Computed values

ZrMo2 contact on H-terminated diamond(111)
functional: r2SCAN with HSE06 band edges
remark: this method failed its lab check
n-type SBH: 3.82 eV
p-type SBH: 1.48 eV

MoSi2 on ZnS(110)
functional: r2SCAN
interface energy per unit area: 1.88 J/m2

crystalline HfMoC2 on amorphous Al2O3 with 4.5 O/nm² between them
functional: r2SCAN
remark: a learned potential made the glass
Φm of the separated electrode: 4.914 eV

orthorhombic ditungsten carbide (010) grown on L12 VRh3(111)
functional: r2SCAN+rVV10
separation work: 5.30 J/m2
shortest interfacial contact distance: 2.05 Å
contact potential difference Φ(film) − Φ(substrate): -0.38 eV